Simulation summary

PBE run on MgNa₆O₄ in P6₃mc, hexagonal, neutral magnesium vacancy, calculated in a cell of 44 atoms finished: mean outward shift of the defect site's first shell of neighbours = 0.159 Å, largest shift of a host atom = 0.214 Å
PBEsol run on (100)-oriented MoSi₄W surface in Cmmm, orthorhombic, 6.8 Å thick finished: density of states within about 0.2 eV of the Fermi level = 0.650 states/eV per atom
r2SCAN run on Li2IrGa in F-43m, (110) surface, 4.2 Å film finished: work function = 3.5 eV
PBEsol run on Ag₂LaMg in Fm-3m, cubic finished: volume = 23 Å³/atom
HSE06@PBE run on SSb₄SeTe₄ in Pm, monoclinic finished: calculated band gap = 0.6 eV
PBEsol+D3(BJ) run on MgO₂Zn in P-4m2, tetragonal, neutral magnesium-on-zinc antisite defect, vs. pure elements, 32 atoms/cell (remark: doubtful: it includes the strain energy of another functional's geometry) finished: defect formation energy = -2.5 eV
PBEsol run on Li4Cl3Br in C2/m, (010) surface, 7.3 Å film finished: surface energy = 0.3 J/m2
MACE-MPA-0 (machine-learned potential) run on Sc2TaNbO8 in C222 finished: shear modulus (Hill average) = 48.80 GPa, Young's modulus (Hill average) = 132.7 GPa, highest zone-centre vibration of the computed cell = 820.8 cm⁻¹, energy of mixing from ScTaO4 and ScNbO4 in the I-4m2 structure = -1.337 meV/atom, Poisson's ratio (Hill average) = 0.360, longitudinal speed of sound in a polycrystal = 6.677 km/s
PBE run on (010)-oriented CoGe₂Ni surface in Pmc2₁, orthorhombic, 11.9 Å thick finished: density of states within about 0.2 eV of the Fermi level = 0.394 states/eV per atom
revPBE run on bunsenite (nickel(II) oxide), (001)-oriented surface, 6.3 Å thick (remark: not the ground state; doubtful) finished: net moment = 0.8 μB/atom
PBEsol run on Al₃LaMg₂ in P6/mmm, hexagonal, copper-for-magnesium substitution, on 1 of 12 sublattice sites finished: substitution energy = -0.5 eV
LDA run on brucite-type CdH₂O₂, two-dimensional (2D) nanosheet, 2-layer slab finished: calculated smallest direct gap = 1.907 eV
HSEsol run on BiSbSeTe₂ in R3m, rhombohedral, two-dimensional (2D) nanosheet, number of layers: 1 (remark: doubtful) finished: electron affinity = 4.3 eV
PET-OMat-S (machine-learned potential) run on Cr₂MoSi₆ in C222, orthorhombic, neutral molybdenum vacancy, vs. pure elements, 36 atoms/cell finished: defect formation energy = 2.8 eV
WC run on Mo₃RuSi₈ in Cmmm, orthorhombic, neutral molybdenum vacancy (site 1 of 2), calculated in a cell of 24 atoms finished: density of states within about 0.4 eV of the Fermi level = 0.365 states/eV per atom
PBEsol run on C₄SiTa₃ in P-43m, cubic, gallium-for-tantalum substitution, 8.33% Ga doping finished: lattice constant a = 4.697 Å, mean distance from the doped site to its 4 nearest neighbours = 2.073 Å, change in volume per atom = -0.482 %
PBE+D3(BJ) run on S₅Sb₄Se in P1, triclinic, lead-for-antimony substitution (site 2 of 4), on 1 of 12 sublattice sites finished: lattice constant a = 3.899 Å, lattice constant b = 6.801 Å, lattice constant c = 9.344 Å, mean distance from the doped site to its 6 nearest neighbours = 2.928 Å, change in volume per atom = 0.037 %
PET-OMat-S (machine-learned potential) run on ZnSiP₂ (zinc silicon phosphide) in R3m, rhombohedral, (11-20)-oriented surface, 3.8 Å thick finished: surface energy = 0.5 J/m2
LDA run on wurtzite GaSb in P63mc, (11-20) surface, 10.7 Å film finished: ionization energy = 4.9 eV; vs measured: GaSb (F-43m): ionisation energy 4.8 eV (photoemission threshold)
PET-OMat-S+D3(BJ) (machine-learned potential) run on Ag₂CsKTe₄Ti in Pma2, orthorhombic finished: shear modulus (Hill average) = 10.09 GPa, Young's modulus (Hill average) = 26.39 GPa, highest zone-centre vibration of the computed cell = 276.9 cm⁻¹, energy of mixing from Cs2Ag2TiTe4 and K2Ag2TiTe4 in the P42/mcm structure = 6.215 meV/atom, Poisson's ratio (Hill average) = 0.307, longitudinal speed of sound in a polycrystal = 2.618 km/s
PBEsol run on GeMnP₂Se₆, neutral selenium vacancy in a sheet, calculated in a cell of 30 atoms finished: height between the outermost atoms = 3.554 Å, largest shift of a host atom = 0.411 Å
PBE run on NiAl₃ (nickel trialuminide) in Pnma, orthorhombic, (010)-oriented surface, 3.7 Å thick finished: work function = 4.2 eV
PBE run on GaSbTi in Fdd2, orthorhombic finished: density of states within about 0.2 eV of the Fermi level = 0.400 states/eV per atom
HSE06@PBE run on (10-10)-oriented 4H-silicon carbide surface in P6₃mc, hexagonal, H-passivated thin film, t = 8.0 Å finished: electron affinity = 1.9 eV
HSE06 run on Ge₂Sc₂Te₅ in P-3m1, trigonal, neutral germanium-on-tellurium antisite defect (next to 3 Sc), calculated in a cell of 36 atoms finished: calculated gap between filled and empty levels = 0.480 eV
MACE-MPA-0 (machine-learned potential) run on CoMnPd₂ in Pmmm, orthorhombic finished: lowest optical phonon at the zone centre (negative if imaginary) = 105.3 cm⁻¹
PET-OMat-S (machine-learned potential) run on CLi₂NP in Fmm2, orthorhombic finished: volume = 19 Å³/atom
PBEsol run on (0001)-oriented rhombohedral antimony surface in R-3m, rhombohedral, 14.7 Å thick finished: mean distance to the nearest neighbour = 2.924 Å, distance between the film's outermost nuclei = 12.62 Å, shortest distance between two atoms = 2.924 Å
PBE run on Na₃AsS₄ (sodium thioarsenate) in P-42₁c, tetragonal, (001)-oriented surface, 14.4 Å thick finished: surface energy = 0.2 J/m2
PBEsol run on Ag₃Cu₂In in P-6m2, hexagonal, gold-for-silver substitution (next to 12 Ag), on 1 of 12 sublattice sites finished: substitution energy = -0.2 eV
rev-vdW-DF2 run on 2H-SSeW, two-dimensional (2D) nanosheet, 2-layer slab finished: hole mass (harmonic mean over directions) = 1.269 m_e
PBE run on Bi₂CuKO₆ in R32, rhombohedral (remark: doubtful) finished: density of states within about 0.4 eV of the Fermi level = 0.433 states/eV per atom, spin polarisation near the Fermi level = -13.13 %